Calculated properties

InAl2Sb3 [P1], +4.5% uniaxial strain along [001] / r2SCAN+D3(BJ)-ATM / computed minimum direct energy gap 0.915 eV
Mo3SSe4Te [Cm] / DFT-PBE / computed minimum direct energy gap 1.242 eV
CdI2-type MgI2, +1.6% biaxial strain in the (0001) plane, other dimensions held / HSE03 / computed minimum direct energy gap 4.291 eV
WMoSe3Te [P3m1], -4.5% uniaxial strain along [1-100] / GW (G0W0@LDA) (remark: doubtful) / computed minimum direct energy gap 1.460 eV